Q: What does DFT (PBE) give for a neutral interstitial hydrogen atom (Hᵢ) in zirconium (Zr) in Fm-3m (27 atoms/cell)?
A: The density of states within about 0.4 eV of the Fermi energy is 1.346 states/eV per atom.

Q: What does DFT (PBE) give for Hf3ZrN4 in I4/mmm?
A: The density of states within about 0.4 eV of the Fermi energy is 0.317 states/eV per atom.